Calculated properties

Crystal	Space group	Case	Method	Distance from silicon to the furthest atom in its first coordination sphere [angstrom]	out-of-plane strain normal to (010) [%]
ordered PtGe0.5Si0.5	No. 11	under biaxial strain of +1.5% in the (010) plane	DFT (PBEsol)	2.947	-1.755